DFT results

C<sub>6</sub>H<sub>14</sub>N<sub>4</sub>O<sub>4</sub>Te<sub>2</sub> (P-1, no. 2) (at 1 GPa) was studied in r²SCAN+D3(BJ), where its volume equals 10.6 Å³/atom. Pd<sub>8</sub>Zn<sub>2</sub>Bi (C2/m, no. 12) was studied in r²SCAN, where its mean distance from the Bi site to its 12 nearest neighbours equals 2.887 Å. Within r²SCAN, HfTi<sub>4</sub>N<sub>5</sub> (Immm, no. 71) is found to have a density of states within about 0.2 eV of the Fermi level of 0.402 states/eV per atom. Within r²SCAN+D3(BJ), CuAs2O6 (P-1) (-2.4% uniaxial strain along [010]) is found to have a volume of 13.3 Å³/atom. Within HSE06+D3, Ga5Al3TeSe7 (P3m1) (-2.25% biaxial strain in the (0001) plane) is found to have a strain normal to the (0001) plane of 1.571 %. Within PBEsol, wadsleyite (magnesium orthosilicate) (Imma, no. 74) (remark: doubtful) is found to have a hole mass (harmonic mean over directions) of 2.284 m_e. Zr<sub>5</sub>Tl (P-62m, no. 189) was studied in r²SCAN-L, where its density of states within about 0.2 eV of the Fermi level equals 0.846 states/eV per atom. Sc2Co3In (P63/mmc) was studied in r²SCAN, where its transverse speed of sound in a polycrystal equals 2.213 km/s and its elastic Debye temperature equals 295.1 K.